Simulation summary

Formula; Method; Remark; Reaction energy for separately adsorbed reactants and products [eV]
surface reaction NHNH_ads → NHN_ads + H_ads on single-crystal Ru(0001); r²SCAN+rVV10//rev-vdW-DF2; not checked against measurements; -0.22